Computed values

* substrate-free film of 3 cation layers cut parallel to (0001) from a wurtzite-type GaN crystal (P63mc), bare, faces named by its polarization as cut: r2SCAN+rVV10 (remark: not checked against measurements; the film left that phase as it relaxed, and what it became depends on the search) mean bond length of N bound to 3 cations (at the polarization's positive face) 1.84 Å, mean Bader charge of N bound to 3 cations (at the polarization's positive face) -1.63 e